Simulation summary

harmonic transition-state theory on r²SCAN+rVV10//rev-vdW-DF2 gives the reaction Co(PF₂)* → Co* + PF₂* on Al/Co-terminated CoAl(110) (remark: the same calculation in rev-vdW-DF2 missed its lab check on barriers; the energy of spin polarization is rev-vdW-DF2's; the program warned about an electronic state; may be too high, as its change with spin is borrowed; the slab's lower magnetic state isn't used) a log10 of the backward rate constant in s⁻¹ (300 °C, per site at unit coverages) of 6.0. harmonic transition-state theory on RPBE//rev-vdW-DF2 predicts that SiCl₃F* dissociation to SiCl₃* + F* on the NiSi(111) surface exposing both Ni and Si (remark: the path may rise further; only an estimate, as no saddle converged) has a log10 of the backward rate constant in s⁻¹ (300 °C, per site at unit coverages) of -8.7 and a log10 of the reaction probability per collision from the gas (300 °C) of -17.8.